First-principles data

Formula & Theory & Result \\
\hline
VSi$_{2}$/Ge (111) Schottky junction & r²SCAN with HSE06 band edges & Schottky barrier to the conduction band 0.58 eV; Schottky barrier to the valence band 0.07 eV \\
half-Heusler TaRuSb (110)/monoclinic AlNbO$_{4}$ (110) heterostructure & r²SCAN+rVV10 with HSE06 band edges & band offset VBM(TaRuSb) − VBM(AlNbO$_{4}$) 3.58 eV; band offset CBM(TaRuSb) − CBM(AlNbO$_{4}$) -0.29 eV \\